Computed values

Cu2CdSnSe4 (space group I-4), on the lattice of Cu2ZnSnSe4 | DFT (r2SCAN) (remark: doubtful: the gap is so narrow that the bands may be crossed or inverted) | calculated smallest direct gap 0.040 eV [measured: unstrained Cu2CdSnSe4 (tetragonal, I-42m): band gap = 0.96 eV]
PtSrBr<sub>6</sub> (space group R-3m) | optB88-vdW (remark: doubtful) | electron effective mass 0.26 m_e
C<sub>51</sub>H<sub>33</sub>Cl<sub>3</sub>O<sub>4</sub>S<sub>4</sub> (space group P1), at 2 GPa | HSE06+D3 | calculated smallest direct gap 3.432 eV | hole mass (harmonic mean over directions) 3.690 m_e
Hf<sub>4</sub>Ca<sub>3</sub>SrSb<sub>8</sub> (space group R-3m), at 2 GPa | DFT (r2SCAN) | volume 27.7 Å³/atom
scheelite NbYO<sub>4</sub>, +1% biaxial strain in the (001) plane | DFT (r2SCAN) | strain normal to the (001) plane -0.627 %
AgV<sub>7</sub> (space group Im-3m) | hybrid DFT (HSE06) | volume 13.4 Å³/atom
Sc<sub>4</sub>CSeS<sub>2</sub> (space group P-1), -2.4% biaxial strain in the (001) plane | DFT (PBEsol) | volume 16.0 Å³/atom
Mg4Pt2PdIn (space group R-3m) | DFT (r2SCAN) | density 8.756 g/cm³ | mean distance to the nearest neighbour 2.712 Å | lattice constant a 4.552 Å | lattice constant c 22.47 Å | mean distance from the In site to its 8 nearest neighbours 2.874 Å